Calculations on Co2NiAl (I4/mmm) with GGA-PBEsol yield a net magnetization of 0.69 μ_B/atom.

Calculations on In5AlN3Sb3 (Pm) with r²SCAN (remark: doubtful: it includes the strain energy of another functional's geometry) yield a heat of formation of -0.01 eV/atom.

Calculations on Ge3SiO8 (C2/m) (+1% uniaxial strain along [001]) with HSE06@PBE yield a calculated minimum direct band gap of 4.263 eV.

Calculations on TaWMo2Se8 (Pmm2) (-1.2% biaxial strain in the (010) plane) with GFN1-xTB (tight binding) yield an electronic DOS in a window of about ±0.4 eV centered on the Fermi energy of 0.315 states/eV per atom, an E_strained − E_unstrained of 3.145 meV/atom and a mean in-plane stress σ∥ (positive = tensile) of -2.215 GPa.

Calculations on Ba2ZnBi2 (Ibam) with GGA-PBEsol (remark: doubtful: the gap is so narrow that the bands may be crossed or inverted) yield a calculated minimum direct band gap of 0.311 eV.

Calculations on HgCo5F12 (Cmmm) with PBE+U yield a maximum atom-resolved spin moment of 2.810 Bohr magnetons.

With GGA-PBE, we obtain for anti-NiAs-type niobium nitride (-0.8% biaxial strain in the (0001) plane) an a of 2.958 Å, a cell parameter along the c axis of 5.589 Å, a mass density of 8.382 g/cc, a mean nearest-neighbour distance of 2.207 Å, a shortest Nb–X distance (X in the first shell) of 2.207 Å and a maximum first-shell bond length around niobium of 2.207 Å. Experiment gives unstrained NbN (phase not stated) a density of 8470 kg/m³. Experiment gives unstrained NbN (δ (NbN II), hexagonal, P63/mmc) a = 2.968, c = 5.535 Å (X-ray powder diffraction).

Calculations on PbHgSe2 (R3m) with LDA yield a conduction-band effective mass of 0.18 mₑ.